rev-vdW-DF2 predicts that calcium indate (CaIn$_2$O$_4$) (space group I4/mmm) has a lowest optical phonon at the zone centre (negative if imaginary) of 64.93 cm⁻¹.

LDA predicts that CdSnGePAs (space group P1) has a lowest optical phonon at the zone centre (negative if imaginary) of 33.11 cm⁻¹.

PET-OMat-S (machine-learned potential) predicts that Sc$_2$MnCuSi$_4$ (space group Amm2) has a lowest optical phonon at the zone centre (negative if imaginary) of 99.87 cm⁻¹.

MACE-MPA-0 (machine-learned potential) predicts that CeNiAlSn$_3$ (space group Cmcm) has a lowest optical phonon at the zone centre (negative if imaginary) of 49.20 cm⁻¹.